{"formula": "ScAlO3", "sg": "R3c", "xc": "LDA", "computed widest gap near the Fermi level [eV]": 4.694, "computed gap between filled and empty levels [eV]": 4.694}
{"formula": "InAlPAs", "sg": "Pm", "case": "Sn substituting for As (site 2 of 3), 1 in 6", "xc": "PBE0", "computed widest gap near the Fermi level [eV]": 0.666, "computed gap between filled and empty levels [eV]": 0.000}